First-principles data

| Formula | Symmetry | System | Functional | Result |
|---|---|---|---|---|
| Ti4C3N | Pm-3m | on the lattice of Hf4C3N | MACE-MPA-0 (machine-learned potential) | G_Hill 118.7 GPa; Young's modulus (Voigt–Reuss–Hill average) 266.1 GPa; C11 229.5 GPa; C12 60.81 GPa; C44 149.3 GPa; ν_H 0.121 |
| Co3PdGeSi | Pmma | - | MACE-MPA-0 (machine-learned potential) | G_Hill 65.93 GPa; Young's modulus (Voigt–Reuss–Hill average) 177.2 GPa; ν_H 0.344; polycrystalline longitudinal elastic wave velocity v_l 5.663 km/s; v_t (polycrystal) 2.764 km/s; θ_D from elastic constants 400.3 K |
| W2LiNaO4 | C2/m | - | PET-OMat-S (machine-learned potential) | G_Hill 61.42 GPa; Young's modulus (Voigt–Reuss–Hill average) 153.2 GPa |
| PbGe5Si10 | P1 | - | PET-MAD-S 1.6 (machine-learned potential) | G_Hill 45.18 GPa; Young's modulus (Voigt–Reuss–Hill average) 113.1 GPa |
| NiCoFe2 | P4/mmm | - | EAM (force field) | G_Hill 46.57 GPa; Young's modulus (Voigt–Reuss–Hill average) 125.8 GPa; C11 252.9 GPa; C12 39.76 GPa; C13 128.4 GPa; C33 167.8 GPa |
| In2Sc2YN5 | P-1 | - | PBEsol | G_Hill 109.6 GPa; Young's modulus (Voigt–Reuss–Hill average) 274.8 GPa; highest Gamma-point phonon wavenumber of the calculated cell 604.7 cm^-1; total energy with respect to the C2/m-ordered phase 9.975 meV atom⁻¹; ν_H 0.254; polycrystalline longitudinal elastic wave velocity v_l 7.190 km/s |
| SnCdLi2Si2 | R3m | - | MACE-MPA-0 (machine-learned potential) | G_Hill 22.89 GPa; Young's modulus (Voigt–Reuss–Hill average) 58.96 GPa; C11 78.38 GPa; C12 30.01 GPa; C13 28.98 GPa; C33 84.23 GPa |
| AlGa2N3 | I-4m2 | - | MACE-MPA-0 (machine-learned potential) | G_Hill 100.6 GPa; Young's modulus (Voigt–Reuss–Hill average) 249.8 GPa; C11 328.9 GPa; C12 27.14 GPa; C13 125.8 GPa; C33 234.1 GPa |
| Al5ZnCu3Mn3 | P4mm | - | PET-OMat-S (machine-learned potential) | G_Hill 65.40 GPa; Young's modulus (Voigt–Reuss–Hill average) 167.5 GPa; C11 225.1 GPa; C12 64.27 GPa; C13 107.9 GPa; C33 144.7 GPa |
| AuAgSr2Sb2 | P-6m2 | - | PET-OMat-S (machine-learned potential) | G_Hill 24.94 GPa; Young's modulus (Voigt–Reuss–Hill average) 63.11 GPa; C11 107.2 GPa; C12 43.56 GPa; C13 22.71 GPa; C33 49.67 GPa |
| In6PAs4Sb | Pm | - | PET-OMAD-S+D3(BJ) (machine-learned potential) | G_Hill 23.88 GPa; Young's modulus (Voigt–Reuss–Hill average) 62.88 GPa; ν_H 0.317; empirical Vickers hardness estimate 3.606 GPa; polycrystalline longitudinal elastic wave velocity v_l 3.959 km/s; v_t (polycrystal) 2.051 km/s |
| ordered Ba0.25Ca0.75O | C2/m | - | MACE-MPA-0 (machine-learned potential) | G_Hill 51.92 GPa; Young's modulus (Voigt–Reuss–Hill average) 128.7 GPa; ν_H 0.240; polycrystalline longitudinal elastic wave velocity v_l 6.054 km/s; v_t (polycrystal) 3.543 km/s; θ_D from elastic constants 462.9 K |